Crystal & Space group & System & Theory & Electronic DOS in a window of about ±0.4 eV centered on the Fermi energy [states/eV per atom] \\
\hline
WSn2 & #70 & on the lattice of CrSn2 & LDA & 0.413 \\